r²SCAN predicts that the Mn_Ru + H_i defect complex in Ru in P6₃/mmc (supercell of 96 sites, pair distance 3.55 Å, 2 shared host neighbours, H with 6 neighbouring Ru) has a shortest H-Ru distance of 1.92 Å.